With HSE06, we obtain for In<sub>2</sub>NiRh (P4/mmm, #123) a density of states within about 0.4 eV of the Fermi level of 0.390 states/eV per atom and a highest zone-centre vibration of the computed cell of 221.5 cm⁻¹.
With rSCAN, we obtain for CuCoY<sub>2</sub>C (P4/mmm, #123) a calculated band gap of 0.00 eV.
With HSE06+D3, we obtain for W<sub>2</sub>TiO<sub>8</sub> (P-3m1, #164) (constrained to the HfW<sub>2</sub>O<sub>8</sub> lattice) a lowest optical phonon at the zone centre (negative if imaginary) of 68.81 cm⁻¹.
Calculations on Cd2ZnHgTe4 (Pm) with sX-LDA (remark: doubtful: it includes the strain energy of another functional's geometry) yield an energy of mixing from CdHgTe2 and CdZnTe2 in the Pmc21 structure of 4.269 meV/atom.
With GW (G₀W₀@HSE06), we obtain for SICl (P1, #1) (constrained to the SeICl lattice) a calculated band gap of 3.46 eV.
Calculations on Al4NP2As (Pmm2) (-1% uniaxial strain along [001]) with PBEsol yield a volume of 17.8 Å³/atom.
Calculations on ordered Sc<sub>0.75</sub>Al<sub>0.25</sub>N (Pm-3m, #221) (under 4 GPa pressure) with PBEsol yield a volume of 10.4 Å³/atom.
Calculations on MgO (ε_[111] = +0.75%, uniaxial) with optPBE-vdW yield a calculated smallest direct gap of 4.658 eV. In experiments on unstrained MgO (rock-salt, Fm-3m), the band gap is 7.8 eV (approximate).
Calculations on InNb<sub>4</sub>C<sub>2</sub>S (P-6m2, #187) with SevenNet-l3i5 (machine-learned potential) yield a bulk modulus of 154 GPa.
Calculations on Cs2Li2OIBr (I4mm) with PBEsol (remark: without LO-TO splitting) yield a highest zone-center phonon frequency of 397 cm-1.
With MEAM (force field), we obtain for Ti3Al (Pmmn) an energy relative to the P63/mmc structure of 32.67 meV/atom.
Calculations on RuTa<sub>3</sub> (P4/mmm, #123) with r2SCAN (remark: without LO-TO splitting) yield a highest zone-center phonon frequency of 201 cm-1.